Simulation summary

r2SCAN+rVV10 run on otherwise hydrogen-covered silicon (110) surface, reaction Si3H8(g) → SiH(SiH3)2* + H* (dissociative adsorption) at two bonded surface atoms (bare Si and bare Si), in-plane supercell area 1.25 nm² finished: length of the new Si-Si bond in the product = 2.36 Å, length of the new H-Si bond in the product = 1.49 Å